First-principles data

formula, case, method, remark, transition-state energy referenced to the vapour-phase reactant [eV]
reaction Ru(EtCp)(dmpd)* → Ru(cyclo[C(CHCH3)CHCHCHCH])(dmpd)* + H* on Ru(0001) precovered with 3.8 NH per nm², "1.59 nm² cell, dmpd: 2,4-dimethylpentadienyl", r2SCAN+rVV10//rev-vdW-DF2, the same calculation in rev-vdW-DF2 missed its lab check on clean surfaces' barriers; any barrier to entering the layer is left out, -0.65
reaction Cu(acac)2* → Cu(acac)* + acac* on Al-terminated θ-CuAl2(001) precovered with 5.5 CH3 per nm², "1.83 nm² cell, acac: acetylacetonate", RPBE//rev-vdW-DF2, "the saddle has no imaginary mode on a rigid slab; the surface itself rearranges; the layer rearranges into a higher form than its reference, and a lower one may exist", 0.72
loss of SiI3 from adsorbed cyclo[C(CH2CH3)(SiI3)CHCHCHCH] to give EtCp(ads) and SiI3(ads) on CsCl-type RuSi(110) with a terminating layer of Ru and Si, -, RPBE//rev-vdW-DF2, "a lower path, on which other bonds change too, may exist; only an estimate, as no saddle converged", 1.47
dissociation of adsorbed O2 into 2 O adatoms on Rh(111) with CH2CHCH2 preadsorbed at 2.0 nm⁻², supercell area of 1.01 nm², rev-vdW-DF2, this method missed its lab check on clean surfaces' barriers; any barrier to entering the layer is left out, -1.78
decomposition of surface-bound HCOOH to surface-bound CHOH and O on Mo(110) with 8.9 coadsorbed Cl atoms per nm², supercell area of 1.12 nm², rev-vdW-DF2, "this method missed its lab check on clean surfaces' barriers; the layer rearranges into a higher form than its reference, and a lower one may exist; any barrier to entering the layer is left out", 0.25
"MoO2Cl2(ads) → MoO2Cl(ads) + Cl(ads) on MoSi2(112) (tetragonal, Si termination, O precoverage 7.3 nm⁻²)", supercell area of 1.24 nm², optB88-vdW//rev-vdW-DF2, the same calculation in rev-vdW-DF2 missed its lab check on clean surfaces' barriers; the layer has a lower arrangement that the search missed; the surface itself rearranges; may include a further rebuilding of the surface, -3.33
surface decomposition of CH3NH2* to CH2NH2* + H* on the Al termination of RuAl(100), -, RPBE//rev-vdW-DF2, -, 1.01
the reaction SiI3CH3* → SiI2CH3* + I* on Si-terminated C49-TiSi2(021) (axes a < c < b), -, RPBE//rev-vdW-DF2, -, 0.66